First-principles data

- Be4HfTi3Si4 (beryllium hafnium titanium silicide) (P2/m, monoclinic), neutral interstitial C, 24-atom cell: DFT (PBEsol) largest shift of a host atom 0.388 Å